| formula | case | method | remark | result |
|---|---|---|---|---|
| amorphous Ga-Zn oxide (Ga:Zn = 1:1) | Zn atom (neighbours O at 1.91, 1.99 and 2.06 Å; nearest metal Zn at 2.87 Å; 1.91 Å from the defect) at an O vacancy (charge +1; the missing O was bonded to 4 Zn; nearest metals Zn at 1.9 Å, Zn at 1.9 Å, Zn at 2.1 Å, Zn at 2.8 Å and Ga at 3.3 Å) | r2SCAN meta-GGA | a learned potential made the glass; this form is never the stable one in HSE06 | net s spin on the atom (in its PAW sphere) 0.042 electrons; net p spin on the atom (in its PAW sphere) 0.032 electrons; net d spin on the atom (in its PAW sphere) 0.012 electrons |
| In-Ga-Zn oxide (amorphous, 2:1:2 metal atomic ratio) | In atom (neighbours O at 2.13, 2.19, 2.22, 2.22, 2.39 and 2.53 Å; nearest metal Zn at 2.92 Å; 4.74 Å from the defect) at interstitial H (charge 0; as H on metal; nearest metals Zn at 1.7 Å, Ga at 2.0 Å, In at 2.9 Å, In at 3.0 Å and Ga at 3.2 Å) | LAK on r²SCAN geometries | a learned potential made the glass; the structure isn't a minimum in HSE06; this form is never the stable one in HSE06 | net s spin on the atom (in its PAW sphere) -0.001 electrons; net p spin on the atom (in its PAW sphere) 0.000 electrons; net d spin on the atom (in its PAW sphere) 0.001 electrons |
| In-Ga-Zn oxide (amorphous, 2:3:1 metal atomic ratio) | In atom (neighbours O at 2.09, 2.11, 2.13, 2.21 and 2.32 Å; nearest metal In at 2.99 Å; 1.93 Å from the defect) at an O vacancy holding one H (charge 0; as H on metal; the missing O was bonded to 2 In, 1 Ga and 1 Zn; nearest metals In at 1.9 Å, In at 2.0 Å, In at 2.6 Å, In at 2.8 Å and Ga at 3.4 Å) | r2SCAN meta-GGA | a learned potential made the glass; this form is never the stable one in HSE06 | net s spin on the atom (in its PAW sphere) 0.028 electrons; net p spin on the atom (in its PAW sphere) 0.036 electrons; net d spin on the atom (in its PAW sphere) 0.011 electrons |
| a-InGaZnO$_4$ at a low density of 5.53 g/cm³ | O atom (neighbours Ga at 1.82 Å (which has 4 O), Zn at 1.94 Å (4 O), Zn at 1.96 Å (4 O); 2.59 Å from the defect) at interstitial H (charge 0; as H on metal; nearest metals Zn at 1.7 Å, Zn at 1.8 Å, Ga at 2.6 Å, Ga at 3.3 Å and Zn at 3.3 Å) | r2SCAN meta-GGA | a learned potential made the glass; this form is never the stable one in HSE06 | net s spin on the atom (in its PAW sphere) 0.003 electrons; net p spin on the atom (in its PAW sphere) 0.054 electrons |
| amorphous In-Ga-Zn oxide (In:Ga:Zn = 1:3:2) | O atom (neighbours Ga at 1.88 Å (which has 3 O), Ga at 2.01 Å (4 O), Zn at 2.07 Å (5 O), In at 2.30 Å (5 O); 2.92 Å from the defect) at an O vacancy (charge +1; the missing O was bonded to 2 Ga and 1 Zn; nearest metals Ga at 1.7 Å, Ga at 1.8 Å, Zn at 2.0 Å, Ga at 2.7 Å and Zn at 3.4 Å) | HSE06 on r²SCAN geometries | a learned potential made the glass; this form is never the stable one in HSE06 | net s spin on the atom (in its PAW sphere) 0.006 electrons; net p spin on the atom (in its PAW sphere) 0.055 electrons |
| amorphous In-Ga-Zn oxide (In:Ga:Zn = 1:4:1) | Ga atom (neighbours O at 1.81, 1.83, 1.83 and 1.86 Å; nearest metal Zn at 3.07 Å; 4.37 Å from the defect) at an O vacancy (charge +1; the missing O was bonded to 2 Ga and 1 Zn; nearest metals Zn at 1.8 Å, Ga at 1.8 Å, Ga at 2.3 Å, Zn at 3.5 Å and In at 3.6 Å) | r2SCAN meta-GGA | a learned potential made the glass; this form is never the stable one in HSE06 | net s spin on the atom (in its PAW sphere) 0.003 electrons; net p spin on the atom (in its PAW sphere) 0.003 electrons; net d spin on the atom (in its PAW sphere) 0.001 electrons |
| In-Ga-Zn oxide (amorphous, 1:3:6 metal atomic ratio) | O atom (neighbours Zn at 1.91 Å (which has 3 O), Zn at 1.97 Å (4 O), Zn at 2.17 Å (4 O), In at 2.18 Å (5 O); 1.92 Å from the defect) at an O vacancy holding one H (charge 0; as H on metal; the missing O was bonded to 1 In and 2 Zn; nearest metals Zn at 1.8 Å, In at 2.2 Å, Zn at 2.5 Å, Zn at 2.8 Å and Zn at 3.0 Å) | r2SCAN meta-GGA | a learned potential made the glass; it may ionize in a larger cell; this form is never the stable one in HSE06 | net s spin on the atom (in its PAW sphere) 0.009 electrons; net p spin on the atom (in its PAW sphere) 0.075 electrons |
| non-crystalline Ga-Zn oxide of metal composition Ga:Zn = 5:1 | Ga atom (neighbours O at 1.82, 1.86, 1.89 and 1.89 Å; nearest metal Ga at 3.08 Å; 3.97 Å from the defect) at an O vacancy (charge +1; the missing O was bonded to 3 Ga and 1 Zn; nearest metals Ga at 1.6 Å, Ga at 1.9 Å, Zn at 2.6 Å, Ga at 2.8 Å and Ga at 3.6 Å) | LAK on r²SCAN geometries | a learned potential made the glass; this form is never the stable one in HSE06 | net s spin on the atom (in its PAW sphere) 0.004 electrons; net p spin on the atom (in its PAW sphere) 0.004 electrons; net d spin on the atom (in its PAW sphere) 0.001 electrons |